1. trigonal HfNbS6Zr (space group P312, trigonal), nanosheet, thickness of 4 layers: rVV10 energy of cleavage 0.44 J m-2
2. monoclinic Ga3In3STe5 (space group Cm, monoclinic), nanosheet, 1 ML: rVV10 energy of cleavage 0.34 J m-2
3. Sn3CuO4 (space group Amm2), sheet, 2 layers: rVV10 energy of cleavage 0.44 J m-2
4. monoclinic MoSSe3W (space group Pm, monoclinic), nanosheet, 1 ML: r2SCAN+D3(BJ) energy of cleavage 0.44 J m-2
5. CdBr2 (space group R-3m), sheet, 1 layer: r2SCAN+rVV10 energy of cleavage 0.20 J m-2
6. rhombohedral Br2Sr2Te (space group R-3m, rhombohedral), nanosheet, 1 ML: HSE06+D3 energy of cleavage 0.13 J m-2
7. monoclinic Se6Sn2Te (space group C2/m, monoclinic), nanosheet, thickness of 2 layers: vdW-DF-C09 energy of cleavage 0.41 J m-2
8. WMo2ReSe8 (space group Pm), sheet, 1 layer: r2SCAN+D3(BJ) energy of cleavage 0.45 J m-2
9. monoclinic Se8Sn3Zr (space group P2/m, monoclinic), nanosheet, 1 ML: r2SCAN+D3(BJ)-ATM energy of cleavage 0.24 J m-2
10. monoclinic Br6CuPd (space group C2/m, monoclinic), nanosheet, 1 ML: rVV10 energy of cleavage 0.34 J m-2
11. orthorhombic GeSeTe (space group Pmm2, orthorhombic), nanosheet, thickness of 2 layers: DFT-LDA energy of cleavage 0.35 J m-2
12. hexagonal BrHIY (space group P63mc, hexagonal), nanosheet, thickness of 2 layers: r2SCAN+D3(BJ) energy of cleavage 0.25 J m-2